| Crystal | Symmetry | System | Functional | Vacuum work function [eV] |
|---|---|---|---|---|
| YThCo4B4 | P4/mmm | (001) surface, no spin | DFT-r2SCAN | 2.0 |
| Hg₃PtCs | Pm3̄m | (100)-oriented surface | DFT-r2SCAN | 2.4 |
| Hf₃O | R3̄c | (112̄6)-oriented surface | DFT-PBEsol | 3.5 |
| Hg₂Sr₅ | C2/c | (111)-oriented surface | DFT-PBEsol | 2.5 |